baddeleyite (zirconium(IV) oxide), Pb_Zr, in its lowest form at each charge
functional: DD-r2SCAN
remark: the supercell may bias an open shell's anisotropy; not checked against measurements
slope of the formation energy with tensile biaxial strain in the (001) plane (charge +1, Fermi level at the valence band top): -44 meV/%
slope of the formation energy with tensile strain under uniaxial stress along [100] (charge +1, Fermi level at the valence band top): -5 meV/%

α-Al2O3 in R-3c, Sb on Al's site, in its lowest form at each charge
functional: DFT (r2SCAN)
remark: the supercell may bias an open shell's anisotropy; not checked against measurements
slope of the formation energy with tensile biaxial strain in the (001) plane (charge -1, Fermi level at the valence band top): -657 meV/%
slope of the formation energy with tensile strain under uniaxial stress along [100] (charge -1, Fermi level at the valence band top): -232 meV/%

monoclinic indium gallium zinc oxide in P2/m, W_In, with its cations ordered, in its lowest form at each charge
functional: DFT (r2SCAN)
remark: the supercell may bias an open shell's anisotropy; not checked against measurements
slope of the formation energy with tensile biaxial strain in the (001) plane (charge +1, Fermi level at the valence band top): 90 meV/%
slope of the formation energy with tensile strain under uniaxial stress along [100] (charge +1, Fermi level at the valence band top): 1 meV/%

beta-Si3N4 in P63/m, Y on Si's site, in its lowest form at each charge
functional: DFT (r2SCAN)
remark: the supercell may bias an open shell's anisotropy; not checked against measurements
slope of the formation energy with tensile biaxial strain in the (001) plane (charge +1, Fermi level at the valence band top): -342 meV/%
slope of the formation energy with tensile strain under uniaxial stress along [100] (charge +1, Fermi level at the valence band top, minimum over orientations): -272 meV/%
slope of the formation energy with tensile strain under uniaxial stress along [100] (charge +1, Fermi level at the valence band top, maximum over orientations): 78 meV/%

α-quartz silicon(IV) oxide, N_O-Cuᵢ pair, in its lowest form at each charge
functional: DFT (r2SCAN)
remark: the supercell may bias an open shell's anisotropy; not checked against measurements
slope of the formation energy with tensile biaxial strain in the (001) plane (charge +2, Fermi level at the valence band top): -30 meV/%
slope of the formation energy with tensile strain under uniaxial stress along [100] (charge +2, Fermi level at the valence band top, minimum over orientations): -28 meV/%
slope of the formation energy with tensile strain under uniaxial stress along [100] (charge +2, Fermi level at the valence band top, maximum over orientations): 8 meV/%

orthorhombic hafnium(IV) oxide in Pca2₁, F_O-Ti_Hf pair, in its lowest form at each charge
functional: DFT (r2SCAN)
remark: the supercell may bias an open shell's anisotropy; not checked against measurements
slope of the formation energy with tensile biaxial strain in the (001) plane (charge -1, Fermi level at the valence band top): -12 meV/%
slope of the formation energy with tensile strain under uniaxial stress along [100] (charge -1, Fermi level at the valence band top): 20 meV/%